* anatase titanium(IV) oxide, nearest-neighbor N_O–N_O pair, charge +1, spin 1/2, about Cs symmetry, nucleus: Ti with 4 O at 1.88 to 1.93 Å and 2 N at 1.93 to 2.09 Å, 2.09 Å from the atom with the most spin: HSE06 hybrid DFT (remark: hardly checked against measurements for such a metal; this charge is never the stable one; much of the isotropic part may be the PAW potential's error; the orbital term is left out, and may be large) ⁴⁷Ti isotropic hyperfine coupling constant 3.97 MHz